First-principles data

* rhombohedral In5AlN6 (space group R3, #146), C dopant on a N site (site 3 of 4), on 1 of 12 sublattice sites: PBE (remark: doubtful: the moment doesn't fit the electron count, so bands are partly filled on this k-mesh) total magnetic moment per cell 0.751 Bohr magnetons, maximum atom-resolved spin moment 0.186 Bohr magnetons
* tetragonal SnGeO4 (space group P-421m, #113), (100) surface, 4.6 Å thick film: r2SCAN surface energy 1.02 J/m²
* trigonal Zr2NbC2N (space group P-3m1, #164), Ta dopant on a Nb site, on 1 of 4 sublattice sites: PBEsol near-Fermi-level density of states (DOS, window half-width ≈ 0.4 eV) 0.274 states/eV per atom
* InGaBi2 (space group R-3m), (11-20) surface, 6.4 Å film: PBE mean distance to the closest neighbouring atom 2.934 angstrom, separation of the film's two opposite outermost atomic planes 4.832 angstrom, shortest interatomic distance d_min 2.885 angstrom